First-principles data

r2SCAN+SOC run on YZrSb (I4/mmm), neutral Y vacancy, 30-atom cell finished: electronic density of states near the Fermi level (within about 0.4 eV) = 0.892 states/eV per atom